DFT results

With r2SCAN, we obtain for stannite CuZn<sub>2</sub>InSe<sub>4</sub> (calculated at 300 K) a frequency below which heat is carried in 100 nm grains (50%) of 48 cm-1 and a frequency below which heat is carried in 100 nm grains (90%) of 97 cm-1.

With r2SCAN, we obtain for CdRhF<sub>6</sub> in R-3 a highest mode slope of 2.5 cm-1/GPa, a highest mode Gruneisen parameter of 0.11, a least Gruneisen parameter of modes from 50 cm-1 of -0.5 and a bulk modulus of 26 GPa.

With r2SCAN+rVV10, we obtain for Na4CdP2 in R-3m (at 300 K) a frequency below which heat is carried (50%) of 44 cm-1 and a frequency below which heat is carried (90%) of 151 cm-1.

Calculations on MgCdSi<sub>2</sub>P<sub>4</sub> in I-4 (calculated at 600 K) with r2SCAN yield a frequency below which heat is carried in 100 nm grains (50%) of 68 cm-1 and a frequency below which heat is carried in 100 nm grains (90%) of 219 cm-1.

Calculations on andalusite (Al<sub>2</sub>SiO<sub>5</sub>) with r2SCAN yield a rms displacement along one axis (O, 0 K) of 5.1 pm, a rms displacement along one axis (O, 300 K) of 6.9 pm, a rms displacement along one axis (Al, 0 K) of 4.3 pm, a rms displacement along one axis (Al, 300 K) of 6.1 pm, a rms displacement along one axis (Si, 0 K) of 3.8 pm and a rms displacement along one axis (Si, 300 K) of 5.4 pm.

Calculations on Zn(C<sub>2</sub>NF<sub>3</sub>)<sub>2</sub>(AsF<sub>6</sub>)<sub>2</sub> in P2<sub>1</sub>/c with r2SCAN+rVV10 yield a vibrational free energy (50 K) of 83 meV/atom, a vibrational free energy (100 K) of 79 meV/atom, a vibrational free energy (200 K) of 66 meV/atom, a vibrational free energy (298 K) of 46 meV/atom, a vibrational free energy (600 K) of -50 meV/atom and a vibrational free energy (1000 K) of -229 meV/atom.

Calculations on holes in half-Heusler LuNiBi in F-43m with r2SCAN with spin–orbit coupling (remark: The undoped crystal's own electrons and holes change the coefficient by 10 μV/K or more up to 10¹⁹ per cm³ at 300 K, up to 10²⁰ at 600 K and up to 10²⁰ at 900 K, and the second set's often at heavier doping and lower temperature too. Those values, of which some even have their sign reversed, hang on the gap, and on giving electrons and holes the same relaxation time. HSE06 gives these bands a gap of 0.09 eV) yield a Seebeck coefficient at 600 K (doping 1e+18 per cm³) of -2 μV/K, a Seebeck coefficient at 600 K (doping 1e+19 per cm³) of 45 μV/K, a Seebeck coefficient at 600 K (doping 1e+20 per cm³) of 139 μV/K and a Seebeck coefficient at 600 K (doping 1e+21 per cm³) of 48 μV/K.

Calculations on Zr<sub>4</sub>SiN<sub>2</sub> in Cmcm with r2SCAN yield a superconducting gap of 0.36 meV, a gap spread of 45 %, a London penetration depth of 85 nm, a coherence length of 130 nm, a Sommerfeld coefficient with phonon enhancement of 11 mJ/(K² mol of formula units) and a states of both spins at Fermi level of 0.42 per eV per atom.

With r2SCAN with spin–orbit coupling, we obtain for BaMgSi in Pnma (remark: The undoped crystal's own electrons and holes change the coefficient by 10 μV/K or more up to 10¹⁸ per cm³ at 300 K, up to 10¹⁹ at 600 K and up to 10²⁰ at 900 K, and the second set's often at heavier doping and lower temperature too. Those values hang on the gap, and on giving electrons and holes the same relaxation time. r2SCAN usually makes a gap too narrow. HSE06 gives these bands a gap of 0.37 eV) a undoped carriers of each sign (300 K) of 1.7e+17 per cm³, a undoped carriers of each sign (600 K) of 6.4e+18 per cm³ and a undoped carriers of each sign (900 K) of 2.9e+19 per cm³.

Calculations on MgTiRhGa in F-43m (calculated at 600 K) with r2SCAN yield a lattice thermal conductivity of 4.5 W/(m K), an isotopically pure lattice thermal conductivity of 4.6 W/(m K), a lattice thermal conductivity in 100 nm grains of 3.9 W/(m K), a lattice thermal diffusivity of 1.7 mm²/s, an isochoric heat capacity of 2.71 MJ/(m³ K) and a heat capacity weighted anharmonic linewidth percent of frequency of 2.6.

With r2SCAN, we obtain for Y<sub>3</sub>Pd<sub>4</sub> in R-3 a plasma energy (a) of 2.8 eV and a plasma energy (c) of 3.1 eV.

Calculations on CsCuUS<sub>3</sub> in Cmcm (calculated at 300 K) with r2SCAN+rVV10 yield an isochoric heat capacity of 1.49 MJ/(m³ K).

With r2SCAN, we obtain for NaNd<sub>2</sub>OsO<sub>6</sub> in P2<sub>1</sub>/c (remark: 4f levels left out) an energy above hull of 0.0 meV/atom, a density of 7.62 g/cm³, a net moment without 4f moments of 0.00 μB per formula unit and a formation energy with spin-orbit coupling of -2.594 eV/atom.

With r2SCAN+U, we obtain for BaFe2(P2O7)2 in P-1 (at 600 K) a lattice thermal conductivity of 1.8 W/(m K), an isotopically pure lattice thermal conductivity of 1.8 W/(m K), a lattice thermal conductivity in 100 nm grains of 1.6 W/(m K), a lattice thermal diffusivity of 0.67 mm²/s, an isochoric heat capacity of 2.63 MJ/(m³ K) and a heat capacity weighted anharmonic linewidth percent of frequency of 3.4.

With r2SCAN+rVV10, we obtain for Ba<sub>3</sub>Se<sub>4</sub>I<sub>2</sub> in C2/c a rms displacement at 298 K (I, a) of 0.166 Å, a rms displacement at 298 K (I, b) of 0.134 Å and a rms displacement at 298 K (I, c) of 0.169 Å.

Calculations on Au<sub>3</sub>P<sub>11</sub> in Cm with r2SCAN yield an elastic constant (C46) of -1.0 GPa.